First-principles data

According to r2SCAN, substitutional antimony on the silicon site in Cd$_4$SiSe$_6$ (Cc, #9) (substitution level 1/4) has a lattice constant a of 13.07 Å, a b-axis length of 7.448 Å, a lattice parameter c of 13.01 Å, a doped-site bond distance d$_{avg}$, averaged over the 4 nearest neighbours of 2.572 Å and a relative change in mean atomic volume of 1.207 %.
According to r2SCAN, the (001) surface of Ca6Zn5Sn (Immm) (7.7 Å film) has a WF of 3.2 eV.
According to PET-OMat-S (machine-learned potential), the HoRu2Ge2(100) surface (I4/mmm, no. 139) (8.4 Å thin film) has a surface energy per unit area of 1.8 J/m².
According to HSE06, the CuClI(100) surface (P$\bar{1}$, #2) (t$_{film}$ = 16.2 Å) (remark: doubtful: it includes the strain energy of another functional's geometry) has a surface energy per unit area of 0.3 J/m².
At the HSE06 level, Mo3MnAl2C2 (P3m1) shows a theoretical electronic band gap of 0.0 eV.
Measurements on Al2O3 (phase not stated) find a formation enthalpy of -1676 kJ/mol (298.15 K). At the PBEsol+D3 level, theta-Al$_2$O$_3$ (C2/m, #12) (remark: doubtful: it includes the strain energy of another functional's geometry) shows a formation energy per atom of -3.1 eV per atom.
According to PBEsol, BeHg2ZnSeTe3 (Pm) has a bulk modulus B of 49 GPa.
Experimentally, SrCO3 (Pnma) has a refractive index of 1.61 (at 589 nm). At the PBEsol level, SrCO$_3$ (P2$_1$/m, #11) shows a softest optical mode frequency at q = 0 (negative if unstable) of 79.25 cm-1, a relative permittivity ε$_r$ (electronic contribution, averaged over directions) of 2.795 and an isotropically averaged refractive index n(λ → ∞) of 1.672.